DFT results

Within PBE, a Co2NiSi6(10-10) slab (space group P-3m1, no. 164) (d_slab = 6.6 Å) is found to have a surface energy per unit area of 1.80 J/m². a FePd(11-20) slab (space group R-3m, no. 166) (d_slab = 5.3 Å) was studied in EAM (force field), where its surface energy per unit area equals 1.82 J/m². Within PBE, the (001) surface of C54 TiGe2 (space group Fddd) (6.6 Å film) is found to have a surface energy per unit area of 1.53 J/m². Within LDA, a NaYO2(11-20) slab (space group R-3m, no. 166) (d_slab = 5.1 Å) (remark: doubtful: it includes the strain energy of another functional's geometry) is found to have a surface energy per unit area of 1.76 J/m². The (10-10) surface of PbCdS2 (space group R-3m) (6.9 Å film) was studied in SCAN (remark: doubtful: it includes the strain energy of another functional's geometry), where its surface energy per unit area equals 0.52 J/m². Within PET-OMat-S (machine-learned potential), the (100) surface of HfZr5N6 (space group C2/m) (6.9 Å film) is found to have a surface energy per unit area of 1.17 J/m². Within PBE, a Ga2CO(11-20) slab (space group P3m1, no. 156) (d_slab = 8.3 Å) is found to have a surface energy per unit area of 1.04 J/m². Within PBE, a TiSiO4(100) slab (space group Cmmm, no. 65) (d_slab = 15.6 Å) (remark: doubtful: it includes the strain energy of another functional's geometry) is found to have a surface energy per unit area of 0.63 J/m². Within PW91, the (10-11) surface of T2-MgAl2C2 (space group P-3m1) (10.5 Å film) (remark: doubtful: it includes the strain energy of another functional's geometry) is found to have a surface energy per unit area of 1.47 J/m². a B19 MoIr(100) slab (d_slab = 13.4 Å) was studied in PET-OMat-S (machine-learned potential), where its surface energy per unit area equals 2.34 J/m². a CoNiSi4(101) slab (space group P4/mmm, no. 123) (d_slab = 12.3 Å) was studied in LDA, where its surface energy per unit area equals 1.67 J/m². a WSn2(0001) slab (space group P6222, no. 180) (d_slab = 10.0 Å) was studied in PBE, where its surface energy per unit area equals 0.86 J/m². a BaS2(100) slab (space group Cmmm, no. 65) (d_slab = 6.5 Å) was studied in PBE, where its surface energy per unit area equals 0.88 J/m². a thortveitite-type In2Si2O7(110) slab (d_slab = 5.1 Å) was studied in PBE+D3(BJ), where its surface energy per unit area equals 1.09 J/m². Within PET-OMAD-S (machine-learned potential), the (001) surface of rock-salt ZrN (space group Fm-3m) (6.8 Å film) is found to have a surface energy per unit area of 1.43 J/m². The (100) surface of Ti4CN (space group I-4m2) (6.2 Å film) was studied in PBEsol, where its surface energy per unit area equals 2.07 J/m². Within PBEsol, a K3P(0001) slab (space group P63/mmc, no. 194) (d_slab = 10.1 Å) (remark: doubtful: it includes the strain energy of another functional's geometry) is found to have a surface energy per unit area of 0.24 J/m². a cubic ScN(110) slab (d_slab = 7.9 Å) was studied in PBE (remark: doubtful: it includes the strain energy of another functional's geometry), where its surface energy per unit area equals 2.81 J/m². The (001) surface of NiCu2 (space group Immm) (11.2 Å film) was studied in r2SCAN (remark: doubtful: it includes the strain energy of another functional's geometry), where its surface energy per unit area equals 1.91 J/m². a K2AgTaS4(010) slab (space group Fddd, no. 70) (d_slab = 6.8 Å) was studied in PET-OMat-S (machine-learned potential), where its surface energy per unit area equals 0.14 J/m². Within r2SCAN, a Mg2Ge3O8(100) slab (space group C2/m, no. 12) (d_slab = 14.6 Å) is found to have a surface energy per unit area of 0.94 J/m². an In2GaP2As(010) slab (space group Imm2, no. 44) (d_slab = 6.1 Å) was studied in PET-OMat-S (machine-learned potential), where its surface energy per unit area equals 0.63 J/m². Within PBE+D3(BJ), a Li4CdP2(11-20) slab (space group R-3m, no. 166) (d_slab = 4.4 Å) (remark: doubtful: it includes the strain energy of another functional's geometry) is found to have a surface energy per unit area of 0.66 J/m². Within SevenNet-l3i5 (machine-learned potential), an ordered Mg0.25Zn0.75O(11-20) slab (space group P3m1, no. 156) (d_slab = 8.2 Å) is found to have a surface energy per unit area of 1.00 J/m². an ordered Mg0.6Zn0.4O(001) slab (space group Immm, no. 71) (d_slab = 7.5 Å) was studied in rigid-ion Morse (force field), where its surface energy per unit area equals 2.00 J/m². an ordered Al0.5Ga0.5P(001) slab (space group Pmmn, no. 59) (d_slab = 21.6 Å) was studied in PBEsol, where its surface energy per unit area equals 0.68 J/m². Within MACE-MPA-0 (machine-learned potential), an ordered Mg0.5Zn0.5O(010) slab (space group Cmmm, no. 65) (d_slab = 7.7 Å) is found to have a surface energy per unit area of 2.92 J/m². a TaNiAl2(100) slab (space group I-4m2, no. 119) (d_slab = 5.7 Å) was studied in PBE, where its surface energy per unit area equals 1.95 J/m². The (0001) surface of β-Si3N4 (space group P63/m) (7.3 Å film) was studied in r2SCAN+D4, where its surface energy per unit area equals 3.23 J/m². Measurements on Si3N4 (phase not stated) find a mean surface energy of 1.8 J/m² (powder, clean, not oxidised). Within PBE+D3, an ordered In0.5Ga0.5Sb(11-20) slab (space group P3m1, no. 156) (d_slab = 6.7 Å) (remark: doubtful: it includes the strain energy of another functional's geometry) is found to have a surface energy per unit area of 0.48 J/m². Within PBEsol, a Pt(110) slab (d_slab = 9.7 Å) is found to have a surface energy per unit area of 2.26 J/m². Experiment gives Pt (Fm-3m) a mean surface energy of 2.28 J/m² (solid at melting point). a SeS(001) slab (space group P4/mmm, no. 123) (d_slab = 13.7 Å) was studied in PW91 (remark: doubtful: it includes the strain energy of another functional's geometry), where its surface energy per unit area equals 0.06 J/m².